Simulation summary

VASP (PBEsol, Makov-Payne) gives vacancy on a threefold site of HfO<sub>2</sub> at a relative chemical potential Δμ(O) of −4 eV a depth of the first electron of 1.47 eV, a relaxation energy of the first electron of 1.08 eV and a binding energy of 0.000 eV.